## (01-12) rhombohedral LaRh3 surface (R-3m, rhombohedral), top layer 3 Rh, then La
r2SCAN results
γ_surf: 1.70 J m-2

## (0001) hexagonal GeNb3S6 surface (P63/mcm, hexagonal), top layer a half-occupied layer of Ge, then 3 S
r2SCAN results
γ_surf: 0.11 J m-2

## (10-10) hexagonal AgAsCa surface (P-62m, hexagonal), top layer a half-occupied layer of AgAsCa, then Ag
r2SCAN results
γ_surf: 0.96 J m-2

## (100) rutile-type calcium dichloride surface, top layer Cl, then Ca
r2SCAN+rVV10 results
γ_surf: 0.41 J m-2

## CrSbSe3 (Pnma), (001) surface, ending in Se over Sb
r2SCAN+rVV10 results
γ_surf: 0.28 J m-2

## (001) monoclinic O6Re2Sc surface (P21/c, monoclinic), top layer O, then O and Re
r2SCAN results
γ_surf: 1.78 J m-2

## (001) monoclinic PdTe5 surface (P2/m, monoclinic), top layer a half-occupied layer of Te, then Te and Te
r2SCAN+rVV10 results
γ_surf: 0.27 J m-2

## (010) orthorhombic In2P6Sr5 surface (Pbam, orthorhombic), top layer a half-occupied layer of Sr, then Sr and P
r2SCAN+rVV10 results
γ_surf: 1.00 J m-2

## (10-14) rhombohedral La2O6SnZn surface (R-3, rhombohedral), top layer 2 O, then La2ZnSnO2
r2SCAN results
γ_surf: 1.09 J m-2

## Ba3LaPt2O9 (C2/c), (001) surface, ending in half a plane of BaO over O
r2SCAN results
γ_surf: 1.21 J m-2

## orthorhombic germanium(II) telluride (GeTe) (Pnma, orthorhombic), (001) facet, top layer Ge, then 2 Te
r2SCAN+rVV10 results
γ_surf: 0.34 J m-2

## (110) tetragonal O4TaTi surface (I41md, tetragonal), top layer 2 O, then TiTa
r2SCAN+U results
γ_surf: 1.26 J m-2

## (011) orthorhombic AgCa2Pd2 surface (Immm, orthorhombic), top layer Ca, then Pd
r2SCAN results
γ_surf: 0.97 J m-2

## Cs2Mo3As3 (P-6m2), (11-20) surface, ending in 2 As over Cs
r2SCAN+rVV10 results
γ_surf: 0.57 J m-2

## (011) triclinic KO8PrS2 surface (P-1, triclinic), top layer K, then O
r2SCAN results
γ_surf: 0.32 J m-2

## SnVO(PO4) (P-1), (100) surface, ending in O over Sn
r2SCAN+U results
γ_surf: 0.46 J m-2